First-principles data

ZnSe (F-43m) with Br on 3.12% of the Se sites (6.9×10²⁰ cm⁻³), periodic array of neutral dopants, at the undoped r2SCAN lattice, no spin-orbit coupling by LAK on r2SCAN geometries (remark: not checked against measurements; the sampled k-points may miss some valleys) => E$_F$ relative to the CB edge (undoped host, equal number of excess electrons, jellium countercharge) 1.074 eV
Zn$_2$SnO$_4$ (P$_{4122}$) doped with 3.1×10^21 cm^-3 Cl on O sites (6.25% substitution), periodic array of neutral dopants, site beside 3 Zn and 1 Sn, at the undoped r2SCAN lattice, no spin-orbit coupling by r2SCAN meta-GGA (remark: not checked against measurements) => Fermi level relative to the conduction band minimum 1.852 eV